Calculated properties

The S-Bi pair (SGe–BiGe) in diamond-cubic germanium (at the measured lattice, charge 0, spin 1/2, about Cs symmetry, nucleus: S with 3 Ge at 2.31 to 2.67 Å, part of the defect, 2.67 Å from the atom with the most spin) was studied in DFT-HSE06 (remark: this charge is never the stable one; sensitive to the k-mesh; the isotropic part lacks core polarization), where its isotropic hyperfine parameter a for ³³S equals 90.0 MHz and its anisotropic ³³S hyperfine parameter b (A∥ = a + 2b) equals 9.86 MHz. Within DD-PBE0 on HSE06 geometries, the Ti-S pair (TiSi–SC) in 4H-carborundum (P63mc) (4H polytype, charge +1, spin 1/2, on the quasi-cubic site of C and the quasi-cubic site of Si, about Cs symmetry, nucleus: S with 3 Si at 2.17 to 2.19 Å and 1 Ti at 2.39 Å, part of the defect, 2.39 Å from the atom with the most spin) (remark: not fully relaxed; the isotropic part lacks core polarization) is found to have an isotropic hyperfine parameter a for ³³S of -9.62 MHz and an anisotropic ³³S hyperfine parameter b (A∥ = a + 2b) of 0.24 MHz.